| crystal | case | method | remark | adsorption energy (negative if bound) [eV] |
|---|---|---|---|---|
| SiF4 adsorbed on TiN(111) with O occupying all sites of the next N layer | 1.08 intact molecules per nm² | rev-vdW-DF2 | not checked against measurements; an idealized termination | -0.23 |